Nb6AlSb (space group Pm-3); GGA-PBEsol; net spin moment: 0.00 μB/atom
CuSbTe2 (space group C2/m); r2SCAN+rVV10; theoretical electronic band gap: 0.17 eV
Bi2Ge4Se7 (space group Cm), compare: mixture; BEEF-vdW (remark: relaxed again to a volume 9% larger than its try's); E_f (BEEF-vdW): -0.288 eV per atom; σ(ΔE_f) over the BEEF-vdW ensemble: 0.038 eV per atom; ensemble uncertainty of the reaction energy for formation from the competing phases: 32 meV atom⁻¹; share of ensemble functionals that energetically favor it over the mixture of competing phases: 30 %
Pd8SiS (space group P-4); r2SCAN, from the optical spectrum; Drude plasma frequency: 2.77 eV
MgTaC2 (space group R-3m); r²SCAN; modulus of elasticity in shear: 115 GPa; Young's modulus: 288 GPa
Mn4Ni3As4 (space group P-43m), (100) surface; r²SCAN; specific surface energy: 1.17 J/m2
AgCuSiTe3 (space group Cc); r²SCAN; D_calc: 5.73 g/cm³; energy relative to competing phases: 26 meV atom⁻¹; E_coh: 3.14 eV per atom
rock salt SrPo; r2SCAN+rVV10; modulus of elasticity in shear: 21 GPa; Young's modulus: 51 GPa
Ti2O3 (space group Pbcn); r2SCAN+U with independent particles and r2SCAN+U's gap; α(589 nm): 11.53 per μm
Co2Ni (space group Pnma); r²SCAN; mean atomic volume: 10.6 Å³/atom
Cu3Ta7O19 (space group P63/m); r2SCAN+U; D_calc: 8.60 g/cm³; energy relative to competing phases: 9 meV atom⁻¹
NbVO5 (space group Cc); r2SCAN+U; static dielectric constant κ: 24.2